Simulation summary

Q: What does DFT (r2SCAN) give for monoclinic Hg3CdSb4 (P2_1)?
A: The density is 8.34 g/cm³, the energy above competing phases is 23 meV/atom, the cohesive energy is 1.58 eV/atom and the states at Fermi level is 0.014 per eV per atom.

Q: What does r2SCAN+U give for tetragonal MnV2O6 (I-42d)?
A: The density is 2.00 g/cm³.

Task: estimate the DFT (r2SCAN) result for kesterite-type Cu2ZnSiTe4.
Answer: density 5.71 g/cm³, energy above competing phases 6 meV/atom and cohesive energy 3.11 eV/atom
Experimentally, Cu2ZnSiTe4 (stannite, I-42m) has a density of 5.77 g/cm³ (300 K, X-ray).

Q: What does r2SCAN+rVV10 give for Na4SiS4 (P-43m)?
A: The density is 2.03 g/cm³, the energy above competing phases is 295 meV/atom and the cohesive energy is 3.38 eV/atom.

Task: estimate the DFT (r2SCAN) result for tetragonal TiO2 (I4/mmm).
Answer: density 3.73 g/cm³, energy above competing phases 44 meV/atom and cohesive energy 6.73 eV/atom
In the lab, TiO2 (rutile, P42/mnm) shows a density of 4.24 g/cm³ (specific gravity of mineral) and a cohesive energy of 6.63 eV per atom.

Q: What does DFT (r2SCAN) give for trigonal BaCo2(PO4)2 (P-3)?
A: The density is 3.71 g/cm³, the energy above competing phases is 27 meV/atom and the cohesive energy is 5.47 eV/atom.

Task: estimate the DFT-PBE result for rhombohedral LuAuS2 (R-3m).
Answer: density 7.03 g/cm³, energy above competing phases 28 meV/atom and cohesive energy 4.61 eV/atom

Q: What does DFT (r2SCAN) give for orthorhombic SrN (Cmce)?
A: The density is 4.70 g/cm³, the energy above competing phases is 148 meV/atom and the cohesive energy is 3.82 eV/atom.

Task: estimate the DFT (r2SCAN) result for LiCaClF2 (P4/nmm).
Answer: density 2.54 g/cm³, energy above competing phases 79 meV/atom and cohesive energy 4.64 eV/atom

Q: What does DFT-PBE give for hexagonal LaNi2Zn3 (P6/mmm)?
A: The density is 7.54 g/cm³, the energy above competing phases is -9 meV/atom, the cohesive energy is 3.21 eV/atom and the states at Fermi level is 0.73 per eV per atom.

Task: estimate the DFT (r2SCAN) result for CmTa4C5 (C2/m).
Answer: density 14.28 g/cm³, energy above competing phases 33 meV/atom, cohesive energy 7.94 eV/atom and states at Fermi level 0.28 per eV per atom

Q: What does DFT (r2SCAN) give for monoclinic Cs4Pb5 (P2_1)?
A: The density is 5.78 g/cm³ and the cohesive energy is 2.21 eV/atom.

Task: estimate the r2SCAN+rVV10 result for hexagonal BaTi(BO3)2 (P6_3/m).
Answer: density 4.21 g/cm³, energy above competing phases 10 meV/atom and cohesive energy 6.78 eV/atom

Q: What does DFT-PBE give for orthorhombic Cr2S3 (Pbcn)?
A: The density is 4.02 g/cm³, the energy above competing phases is 62 meV/atom and the cohesive energy is 4.15 eV/atom.
In experiments on Cr2S3 (phase not stated), the density is 3.8 g/cm³ (at STP) and the cohesive energy is 4.05 eV per atom (heats of formation).

Task: estimate the DFT (r2SCAN) result for trigonal Na3WCl6 (P-31c).
Answer: density 3.11 g/cm³, energy above competing phases 50 meV/atom and cohesive energy 3.52 eV/atom

Task: estimate the r2SCAN+rVV10 result for FrBaCl3 (I4/mcm).
Answer: density 3.91 g/cm³ and energy above competing phases 75 meV/atom

Q: What does r2SCAN+rVV10 give for orthorhombic CsBeF3 (Pnma)?
A: The density is 3.78 g/cm³, the energy above competing phases is 5 meV/atom and the cohesive energy is 4.88 eV/atom.

Task: estimate the DFT (r2SCAN) result for ψ-Au3In2.
Answer: density 12.85 g/cm³, energy above competing phases 6 meV/atom, cohesive energy 3.23 eV/atom and states at Fermi level 0.26 per eV per atom

Task: estimate the r2SCAN+D4 result for tetragonal Se4O8 (I-4).
Answer: density 2.99 g/cm³ and energy above competing phases 90 meV/atom
Experimentally, Se4O8 (selenolite, P42/mbc) has a density of 4.16 g/cm³ (calculated from X-ray cell).

Q: What does DFT (r2SCAN) give for Pb2Bi4Sb2Te11 (R-3m)?
A: The density is 7.13 g/cm³, the energy above competing phases is 5 meV/atom and the cohesive energy is 2.64 eV/atom.

Task: estimate the DFT (r2SCAN) result for CuPN2 (R-3m).
Answer: density 5.66 g/cm³ and energy above competing phases 183 meV/atom

Q: What does r2SCAN+rVV10 give for NaH2BCO5 (P-1)?
A: The density is 2.23 g/cm³, the energy above competing phases is 28 meV/atom and the cohesive energy is 5.17 eV/atom.

Q: What does DFT (r2SCAN) give for monoclinic CoFeO2 (P2_1/m)?
A: The density is 6.50 g/cm³, the energy above competing phases is 180 meV/atom and the cohesive energy is 4.94 eV/atom.

Task: estimate the DFT (r2SCAN) result for orthorhombic YOsP (Pnma).
Answer: density 10.06 g/cm³, energy above competing phases 321 meV/atom, cohesive energy 6.14 eV/atom and states at Fermi level 0.26 per eV per atom

Task: estimate the DFT (r2SCAN) result for orthorhombic GdMg5Cu2 (Immm).
Answer: density 4.06 g/cm³, energy above competing phases 41 meV/atom, cohesive energy 2.62 eV/atom and states at Fermi level 0.46 per eV per atom

Task: estimate the DFT-PBE result for orthorhombic AlTiTaO6 (Fdd2).
Answer: density 5.54 g/cm³ and cohesive energy 6.91 eV/atom

Task: estimate the DFT (r2SCAN) result for cubic SrEuNb2O6 (Fm-3m).
Answer: density 6.59 g/cm³, energy above competing phases 18 meV/atom, cohesive energy 6.46 eV/atom and states at Fermi level 0.26 per eV per atom

Q: What does r2SCAN+U+rVV10 give for trigonal VReBr6 (P-31m)?
A: The density is 5.28 g/cm³ and the energy above competing phases is 16 meV/atom.

Q: What does DFT (r2SCAN) give for trigonal CsNa5P2 (P3m1)?
A: The density is 2.24 g/cm³, the energy above competing phases is 33 meV/atom and the cohesive energy is 2.02 eV/atom.

Q: What does DFT (r2SCAN) give for orthorhombic Na2Pd3S4 (Immm)?
A: The density is 4.73 g/cm³, the energy above competing phases is 74 meV/atom and the cohesive energy is 3.61 eV/atom.

Q: What does DFT-PBE give for hexagonal Na3U2Sb4 (P6_3/mcm)?
A: The density is 7.16 g/cm³, the energy above competing phases is 228 meV/atom, the cohesive energy is 3.07 eV/atom and the states at Fermi level is 1.30 per eV per atom.

Q: What does DFT (r2SCAN) give for trigonal BaLaFe7Co (P-3m1)?
A: The density is 6.34 g/cm³, the energy above competing phases is 76 meV/atom, the cohesive energy is 4.31 eV/atom and the states at Fermi level is 0.81 per eV per atom.